Computed values

According to r2SCAN, tetragonal ZrTiZnGa (#119) has a density of states within about 0.4 eV of the Fermi level of 0.719 states/eV per atom.
At the HSE06 level, monoclinic Sc$_5$NO$_5$ (#12) shows a density of states within about 0.4 eV of the Fermi level of 0.209 states/eV per atom.
According to MS-PBEl, Se substituting for S in PtRh2S4 (I41/amd) (1 in 16) has a density of states within about 0.4 eV of the Fermi level of 0.510 states/eV per atom.
At the r²SCAN+SOC level, cadmium substituting for zinc (CdZn) in hexagonal Zr$_4$ZnInC$_2$ (#187) (1 in 4) shows a density of states within about 0.4 eV of the Fermi level of 0.507 states/eV per atom.
According to r2SCAN, a neutral vacant platinum site (Va$_{Pt}$) in tetragonal VPtGa (#107) (27-atom cell) has a density of states within about 0.4 eV of the Fermi level of 0.664 states/eV per atom.
At the WC level, a neutral gallium-on-iridium antisite (GaIr) in orthorhombic Ti$_3$Ir$_2$CuGaAl$_2$ (#38) (27-atom cell) shows a density of states within about 0.4 eV of the Fermi level of 0.578 states/eV per atom.
According to r2SCAN, a neutral vacant aluminum site (VAl) (site 2 of 5) in tetragonal Y$_2$CuAl$_7$ (#99) (30-atom cell) has a density of states within about 0.4 eV of the Fermi level of 0.293 states/eV per atom.
At the r²SCAN+SOC level, a neutral vacant palladium site (VPd) in orthorhombic BaPd$_2$Al$_5$ (#71) (32-atom cell) shows a density of states within about 0.4 eV of the Fermi level of 0.342 states/eV per atom.